Formula	Case	Method	Average length of the stretching bonds [Å]
hydroxylated (101) face of α-cristobalite SiO₂ with 4.9 OH nm⁻² present as single silanols	band of the antisymmetric Si-C stretch of CH3 bonded to Si (mixed with the motion of the slab's own bonds; rock of CH3 bonded to Si; 2 modes per cell) at the reacting site before the step O-SiMe3* + SiCl4 → O-SiCl3* + SiMe3Cl (earlier: SiMe3(NMe2) binds at O-H and loses NMe2 as HNMe2), supercell cross-section 1.6 nm²	rev-vdW-DF2	1.870